DFT results

At the r2SCAN+rVV10 level, ordered IrAl₀.₅Ga₀.₅ (P4/mmm, No. 123) (remark: doubtful: the cell and its end members may not have kept one structure) shows an alloy formation enthalpy from the Pm-3m parent compounds IrGa and IrAl of 11.43 meV/atom.